DFT results

compound  symmetry  system  method  quadrupole coupling eQVzz/h of ⁶⁹Ga [MHz]  net spin on the atom (in its Voronoi cell) [electrons]
gallium nitride (GaN)  -  nearest-neighbor Fe_Ga–Ca_Ga pair, charge -1, spin 5/2, about Cs symmetry, nucleus: Ga with 4 N at 1.94 to 1.96 Å, 3.19 Å from the atom with the most spin, mean of 2 alike  PBEsol on HSE06 geometries  -2.57  0.014
β-Ga2O3  C2/m  Ti on Ga's site, charge 0, spin 1/2, on the Ga site with 6 O at a mean 2.00 Å, about Cs symmetry, nucleus: Ga with 4 O at 1.83 to 1.87 Å, 3.32 Å from the atom with the most spin  DD-PBE0 on HSE06 geometries  15.8  0.000